Computed values

We ran r2SCAN on CaCuMg14O16 in P4/mmm and found that its Cu magnetic moment is 0.67 μB. We ran r2SCAN on Sn₂CrSe₄ in Pbam and found that its Cr magnetic moment is 2.89 μB. We ran r²SCAN+U on PuPbCl₆ in R-3 and found that its Pu magnetic moment is 3.88 μB. We ran r2SCAN on CuLi₆B₄O₁₀ in P1 and found that its Cu magnetic moment is 0.68 μB. When CuCaGe in P6₃/mmc is calculated with r2SCAN, the Ca magnetic moment is 0.04 μB, the Cu magnetic moment is 0.06 μB and the Ge magnetic moment is 0.07 μB. When Sc2Co2Sn in Immm is calculated with r2SCAN, the Sc magnetic moment is -0.31 μB and the Co magnetic moment is 1.22 μB. When Ni2Pt6Ga in C2/m is calculated with r2SCAN, the Ni magnetic moment is 1.01 μB. We ran r2SCAN on Pt₆RhCo₅ in Immm and found that its Rh magnetic moment is 0.90 μB. We ran r2SCAN on NiUSe3 in Pnma and found that its Ni magnetic moment is -0.03 μB and its U magnetic moment is 2.03 μB. We ran r2SCAN on AmSF in P4/nmm and found that its Am magnetic moment is 5.68 μB and its S magnetic moment is -0.16 μB. When Cu₄Co₃Hf₂ in Fmmm is calculated with r2SCAN, the Hf magnetic moment is -0.15 μB. When Bi₃InBa₂Li₄ in P-4m2 is calculated with r²SCAN+rVV10, the Ba magnetic moment is 0.03 μB and the In magnetic moment is 0.13 μB. We ran r2SCAN on TiTaMn2 in P4/mmm and found that its Ti magnetic moment is -0.36 μB, its Ta magnetic moment is -0.24 μB and its Mn magnetic moment is 0.74 μB. When Cr6C3N in R3 is calculated with r2SCAN, the N magnetic moment is -0.03 μB. When Ag3MnF8 in C222 is calculated with r²SCAN+U, the Mn magnetic moment is 2.52 μB. When Sr4CaYCu4Co2O14 in C2/m is calculated with r²SCAN+U, the Co magnetic moment is 2.74 μB. We ran r2SCAN on CaY2Al in P4/mmm and found that its Ca magnetic moment is 0.11 μB, its Y magnetic moment is 0.09 μB and its Al magnetic moment is 0.06 μB. When Co₂LaSi in Cmcm is calculated with r2SCAN, the La magnetic moment is -0.11 μB. We ran r2SCAN on GaNbMn₂ in Fm-3m and found that its Mn magnetic moment is 3.42 μB, its Nb magnetic moment is -0.98 μB and its Ga magnetic moment is -0.06 μB. We ran r²SCAN+U on NpInNa₂Cl₆ in R3 and found that its Np magnetic moment is 3.71 μB. When Cu2TaF8 in P-3m1 is calculated with r²SCAN+U, the Cu magnetic moment is 0.41 μB. When Cu₂EuKTe₄ in P4mm is calculated with r²SCAN+rVV10, the Eu magnetic moment is 6.82 μB. We ran r2SCAN on EuGeF₆ in Fm-3m and found that its Eu magnetic moment is 6.75 μB. We ran r2SCAN on LiMnIn4S8 in Cm and found that its Mn magnetic moment is 3.73 μB. We ran r2SCAN on ScY in Pnma and found that its Y magnetic moment is 0.31 μB and its Sc magnetic moment is 0.53 μB. When TiFe2Pd9 in P4/mmm is calculated with r2SCAN, the Fe magnetic moment is 3.62 μB. When VMn4Ni15 in P4/mmm is calculated with r2SCAN, the V magnetic moment is -0.19 μB. We ran r2SCAN on GaZn₂Ca₈ in Cm and found that its Zn magnetic moment is 0.13 μB and its Ga magnetic moment is 0.12 μB. When NpGaYO₆ in P-31c is calculated with r2SCAN, the Np magnetic moment is 1.03 μB and the O magnetic moment is -0.04 μB. We ran r²SCAN+rVV10 on Na3Ce3PaS8 in R-3m and found that its Ce magnetic moment is 1.00 μB and its Pa magnetic moment is 0.86 μB. When WSr₂NaO₆ in P2₁/c is calculated with r2SCAN, the W magnetic moment is -0.04 μB. We ran r²SCAN+rVV10 on Cs2CmBr6 in P-3m1 and found that its μCm is 6.54 μB and its Br magnetic moment is -0.11 μB.